Computed values

Crystal & System & Theory & Remark & Result \\
\hline
B-doped silica glass with B/Si = 4/15 (simulated as Si$_{30}$B$_{8}$O$_{72}$) & reaction B-O + HF → B-F + H-O of one molecule with one B-O bond, at one 1.37 Å bond picked for a low transition state, with the attacked B bonded to 3 O, and the leaving O to 1 B and 1 Si at an angle of 125° to the bond, before the molecule comes & r2SCAN+rVV10 & the glass is a bond-switching model & Bader charge on B at the site of attack 2.42 e; net Bader charge on the departing O -1.63 e \\
a-BN with sp² hybridization & reaction B-N + NH3 → B-NH2 + H-N of one molecule with one B-N bond, at one 1.48 Å bond picked for a low transition state, with the attacked B bonded to 3 N, and the leaving N to 3 B at angles of 102° and 143° to the bond, before the molecule comes & r2SCAN+rVV10 & the glass is a bond-switching model & Bader charge on B at the site of attack 2.28 e; net Bader charge on the departing N -2.26 e \\
amorphous SiBCN network in which 8% of the atoms are hydrogen (simulation cell Si$_{28}$B$_{24}$N$_{54}$C$_{8}$H$_{10}$) & reaction B-N + HF → B-F + H-N of one molecule with one B-N bond, at one 1.44 Å bond picked for a low transition state, with the attacked B bonded to 3 N, and the leaving N to 1 H, 1 B and 1 Si at angles of 116° and 118° to the bond, before the molecule comes & r2SCAN+rVV10 & the glass is a bond-switching model & Bader charge on B at the site of attack 2.27 e; net Bader charge on the departing N -1.93 e \\
borophosphosilicate glass with three B and two P to 14 Si (modelled as Si28B6P4O75) & reaction B-O + H2O → B-OH + H-O of one molecule with one B-O bond, at one 1.36 Å bond picked for a low transition state, with the attacked B bonded to 3 O, and the leaving O to 1 B and 1 Si at an angle of 160° to the bond, in the product & r2SCAN+rVV10 & the glass is a bond-switching model & Bader charge on B at the site of attack 2.42 e; net Bader charge on the departing O -1.47 e; net Bader charge on the reacting molecule's O -1.49 e; Bader charge q(H) of the transferred atom 0.66 e \\